Calculated properties

formula & space group & case & method & remark & substitution energy E_sub [eV] \\
\hline
Na₂Au & I4/mcm, no. 140 & silver-for-sodium substitution (AgNa), sublattice concentration 1/16 & MACE-MPA-0 (machine-learned potential) & - & 0.36 \\
HfZrTiN3 & C2 & C substituting for N (site 3 of 3), 1 in 15 & PBEsol & - & 1.77 \\
Sb₄SeTe₅ & P1̄, no. 2 & bismuth-for-antimony substitution (BiSb) (next to 2 Se and 4 Te), sublattice concentration 1/12 & LAK & doubtful: it includes the strain energy of another functional's geometry & -0.32 \\
Zn₃Al₂S₆ & R3, no. 146 & arsenic-for-sulfur substitution (AsS) (site 3 of 4), sublattice concentration 1/18 & WC & doubtful: it includes the strain energy of another functional's geometry & 2.56 \\
As₄P & Cm, no. 8 & silicon-for-arsenic substitution (SiAs) (site 3 of 8), sublattice concentration 1/24 & PBE+D3(BJ) & - & 0.19 \\
GeTiO₃ & - & lithium-for-germanium substitution (LiGe) in a sheet, sublattice concentration 1/6 & SCAN & doubtful: it includes the strain energy of another functional's geometry & -1.09 \\
LuTaO4 & P2/c & Zr substituting for Ta, 1 in 4 & MACE-MPA-0+D3(BJ) (machine-learned potential) & doubtful: this method may have relaxed the cell to another structure than the given one & 0.69 \\
calcite-type SrCO₃ & - & magnesium-for-strontium substitution (MgSr), sublattice concentration 1/8 & r²SCAN+rVV10 & doubtful: it includes the strain energy of another functional's geometry & 1.44 \\